| Crystal | System | Theory | Remark | Energy relative to the m-phase [meV per formula unit] |
|---|---|---|---|---|
| antipolar orthorhombic (Pbca) ZrO2 with Pr on 18.8% of the cation sites and compensating vacancies on 4.69% of the O sites | stress-free, one quasi-random Zr26Pr6O61 cell | DFT-r2SCAN | not checked against measurements | -0.4 |